Calculated properties

Q: What does B3LYP-D4/C-PCM with no outer waters give for [Co(C2HO4)(H2O)5]⁺ in aqueous solution (octahedral, quartet, ligand bound by 1 carboxyl O, protonated at carboxyl O; ligand, in any protonation state: oxalate)?
A: The Co–O(carboxyl) distance is 2.089 Å, the shortest Co–O(water) distance is 2.114 Å and the longest Co–water bond distance is 2.137 Å.